Calculated properties

Q: What does RPBE give for ordered Hf0.75Ti0.25O2 in Cmmm?
A: The mean electron mass is 1.53 m_e.

Q: What does revTPSS give for HfZr3O8 in Pm (remark: doubtful)?
A: The mean electron mass is 1.88 m_e.

Q: What does DFT (r2SCAN) give for Mg3SeTe2 in C2/m (remark: doubtful)?
A: The mean electron mass is 0.25 m_e.

Q: What does DFT (PBEsol) give for HfOS (hafnium oxysulfide) in P213 ((001) in-plane biaxial strain of +1.5%, no out-of-plane cell relaxation)?
A: The mean electron mass is 0.91 m_e.

Q: What does DFT (PBE) give for double perovskite Na2LiAlH6 (+2% axial strain in the [110] direction)?
A: The mean electron mass is 0.54 m_e.

Q: What does SCAN give for ordered In0.4Ga0.4Al0.2P in R3m (1 GPa)?
A: The mean electron mass is 0.13 m_e.

Task: estimate the DFT (PBE) result for LaScO3 (lanthanum scandate) in P3m1.
Answer: mean electron mass 0.97 m_e

Task: estimate the DFT (PBEsol) result for CdSnO3 in C2/m (-0.8% biaxial strain in the (100) plane).
Answer: mean electron mass 0.19 m_e